DFT results

Q: What does DFT-r2SCAN give for Os2HfSn [No. 225]?
A: The calculated density is 16.86 g cm⁻³, the decomposition energy ΔEd (compound minus competing phases) is 65 meV/atom and the cohesive energy is 6.77 eV/atom.

Task: estimate the DFT-r2SCAN result for BaMg2As2 [No. 62].
Answer: calculated density 4.25 g cm⁻³, decomposition energy ΔEd (compound minus competing phases) 37 meV/atom and cohesive energy 3.36 eV/atom

Q: What does r2SCAN+D4 give for PHF2 [No. 62]?
A: The calculated density is 1.85 g cm⁻³ and the decomposition energy ΔEd (compound minus competing phases) is 183 meV/atom.

Q: What does r2SCAN+rVV10 give for Cs2TeI4Br2 [I4/mmm]?
A: The calculated density is 4.71 g cm⁻³, the decomposition energy ΔEd (compound minus competing phases) is 8 meV/atom and the cohesive energy is 2.47 eV/atom.